In2GaAs3 (010) [Cc], 12.6 Å thin film by DFT (PBEsol) => ionization potential 4.9 eV
stishovite (silicon(IV) oxide) [P42/mnm], (110) facet, 15.0 Å thin film by DFT (PBE) => ionization potential 7.9 eV [experimental value: SiO2 (amorphous): ionisation energy = 9.4 eV]
MgZn2S2Se [P3m1], (11-20) surface, 5.9 Å film by PBEsol+D3(BJ) => ionization potential 6.0 eV
β-NaFeO2-type magnesium silicon nitride (010), 16.2 Å thin film by PW91 => ionization potential 5.5 eV